First-principles data

vdW-DF3-opt2 run on MoOI3Cl in Cm, #8 (remark: doubtful: the cell and its end members may not have kept one structure) finished: ΔH_mix relative to MoOCl4 (I4) and MoOI4 (I4) = 4.710 meV/atom